## HfCp(NMe2)3 adsorbed on bare CoSi2(111), ending in a Si-Co-Si trilayer, molecular adsorption, coverage 0.91 nm⁻²
r2SCAN+rVV10 results
remark: not checked against measurements
adsorption energy E_ads (negative = exothermic): -2.27 eV

## RuO4 on clean monoclinic HfO2(-111), molecular adsorption, coverage 0.76 nm⁻²
HSE06-D3//r2SCAN+rVV10 results
remark: not checked against measurements; the gap nearly closes, so it's sensitive to the cell and method
adsorption energy E_ads (negative = exothermic): -1.08 eV

## NO adsorbed on amorphous Al2O3 with 7.2 OH per nm², coverage 0.90 per nm², intact
r2SCAN+rVV10 results
remark: not checked against measurements; one small patch, and a learned potential made the glass; the surface is metastable, as it has a lower form
adsorption energy E_ads (negative = exothermic): -0.40 eV

## SiH2(NHtBu)2 adsorbed on β-Si3N4(0001) with 6.0 NH2 and 6.0 NH per nm², molecular adsorption, coverage 0.67 nm⁻²
RPBE-D3//r2SCAN+rVV10 results
remark: not checked against measurements
adsorption energy E_ads (negative = exothermic): -0.77 eV

## Mo(NMe2)4 adsorbed on amorphous SiO2 with 4.1 OH per nm², molecular adsorption, coverage 0.69 nm⁻²
rev-vdW-DF2//r2SCAN+rVV10 results
remark: the same calculation in r2SCAN+rVV10 missed its lab check; one small patch, and a learned potential made the glass; the surface is metastable, as it has a lower form; at best metastable, as a reacted form is lower in r2SCAN+rVV10
adsorption energy E_ads (negative = exothermic): -1.27 eV

## SiBr4(ads) on hex. MoSi2(10-11) (Si-term.)
RPBE//rev-vdW-DF2 results
remark: the same calculation in rev-vdW-DF2 missed its lab check
E_ads (negative if bound): 0.27 eV
ΔE_form with HBr, SiH4 and H2 gases as the energy reference: -2.36 eV

## CH3CHCHCCH adsorbed on Mo(321)
optB88-vdW//rev-vdW-DF2 results
remark: the same calculation in rev-vdW-DF2 missed its lab check
E_ads (negative if bound): -4.34 eV
ΔE_form (ref. CH4(g) and H2(g)): 2.90 eV

## acetic acid adsorbed on Si(111), with one Cl on each top Si atom, molecular adsorption, coverage 0.87 nm⁻²
ωB97M-V//r2SCAN+rVV10 results
remark: not checked against measurements
adsorption energy E_ads (negative = exothermic): -0.26 eV

## H2 adsorbed on C2H5-precovered Ru(0001) with 5.9 C2H5 per nm², cell cross-section 1.02 nm^2
optB88-vdW//rev-vdW-DF2 results
remark: the same calculation in rev-vdW-DF2 missed its lab check on clean surfaces; a stray imaginary mode, so a lower structure may lie near; an adsorbed state may be short-lived
E_ads (negative if bound): -0.10 eV

## AlCl3 adsorbate on the clean (110) face of rutile-structured TiO2, molecular adsorption, coverage 0.87 nm⁻²
RPA@PBEsol//r2SCAN+rVV10 results
remark: not checked against measurements; depends on the slab's thickness; counts from the monomer, though the vapour can be largely dimers
adsorption energy E_ads (negative = exothermic): -2.21 eV

## WF6 on a free-standing MoS2 monolayer, molecular adsorption, coverage 0.72 nm⁻²
rev-vdW-DF2//r2SCAN+rVV10 results
remark: not checked against measurements
adsorption energy E_ads (negative = exothermic): -0.23 eV

## SiH4 on a fluorinated monoclinic ZrO2(001) slab with 7.5 F in bridging sites per nm², molecular adsorption, coverage 0.93 nm⁻²
rev-vdW-DF2//r2SCAN+rVV10 results
remark: not checked against measurements
adsorption energy E_ads (negative = exothermic): -0.34 eV

## HI adsorbed on the (110) facet of Mo3Si with Si as the terminating layer
r2SCAN+rVV10//rev-vdW-DF2 results
remark: the same calculation in rev-vdW-DF2 missed its lab check; some starts fell apart, so it may be short-lived
E_ads (negative if bound): -0.56 eV

## SiMe4 adsorbed on bare Co(0001), molecular adsorption, coverage 1.19 nm⁻²
r2SCAN+rVV10 results
remark: this method missed its lab check
adsorption energy E_ads (negative = exothermic): -0.48 eV

## [Al(N(CH3)2)2(Me-amd)] adsorbed on a (111)-oriented Al3Sc substrate with a mixed Al/Sc terminating layer, Me-amd: N,N'-dimethylacetamidinate
rev-vdW-DF2 results
remark: this method missed its lab check
E_ads (negative if bound): -1.83 eV
formation energy ΔE_f with respect to solid aluminum and gaseous CH4, NH3 and H2: 4.88 eV

## Ni(Me-amd)2 adsorbed on Ni-terminated δ-Ni2Si(100) (axes b < a < c), Me-amd: N,N'-dimethylacetamidinate
r2SCAN+rVV10//rev-vdW-DF2 results
remark: the same calculation in rev-vdW-DF2 missed its lab check
E_ads (negative if bound): -4.62 eV
formation energy ΔE_f with respect to solid nickel and gaseous CH4, NH3 and H2: 7.07 eV

## adsorbed HCl on the Ru/Si-terminated (110) surface of CsCl-type RuSi
rev-vdW-DF2 results
remark: this method missed its lab check
E_ads (negative if bound): -0.25 eV

## CH3NCCH2 adsorbed on Sc/Si-terminated ScSi(010) (axes c < a < b)
optB88-vdW//rev-vdW-DF2 results
remark: the same calculation in rev-vdW-DF2 missed its lab check
E_ads (negative if bound): -2.80 eV
ΔE_form with CH4, NH3 and H2 gases as the energy reference: 2.22 eV

## SiH4(ads) on diamond(111) with one C–H bond per topmost C atom, molecular adsorption, coverage 1.14 nm⁻²
r2SCAN+rVV10 results
remark: not checked against measurements
adsorption energy E_ads (negative = exothermic): -0.17 eV

## dicobalt hexacarbonyl tert-butylacetylene adsorbed on bare Ge(100), with buckled dimers (p(2×2)), molecular adsorption, coverage 0.78 nm⁻²
ωB97M-V//r2SCAN+rVV10 results
remark: the same calculation in r2SCAN+rVV10 missed its lab check; partly dissociated, with a bond stretched by over 18%
adsorption energy E_ads (negative = exothermic): -1.76 eV

## CH3CHO on Cu(111)
rev-vdW-DF2 results
remark: this method missed its lab check
E_ads (negative if bound): -0.36 eV
ΔE_form with CH4, H2O and H2 gases as the energy reference: 2.19 eV

## SiH4 on bare wurtzite-structured ZnO(10-10), molecular adsorption, coverage 0.75 nm⁻²
RPBE-D3//r2SCAN+rVV10 results
remark: not checked against measurements; at best metastable, as a reacted form is lower in r2SCAN+rVV10
adsorption energy E_ads (negative = exothermic): -0.53 eV